Computed values

According to DFT (r2SCAN), LuNi2 Laves phase (+1.6% uniaxial strain along [001]) has a density of states within about 0.2 eV of the Fermi level of 0.620 states/eV per atom.
At the rSCAN level, Si2GeSn (R3m) (+2.4% uniaxial strain along [1-100], other dimensions held) shows an energy relative to the unstrained cell of 5.806 meV/atom and a uniaxial stress, positive in tension of 3.113 GPa.
According to DFT (PBE), La2GaAl2As (Imm2) has a volume of 24 Å³ per atom.
According to MACE-MPA-0 (machine-learned potential), In3Ag5O4 (C2/m) has a shear modulus (Hill average) of 7.78 GPa, a Young's modulus (Hill average) of 21.82 GPa, a Poisson's ratio (Hill average) of 0.403, a longitudinal speed of sound in a polycrystal of 2.672 km/s, a transverse speed of sound in a polycrystal of 1.079 km/s and an elastic Debye temperature of 134.9 K.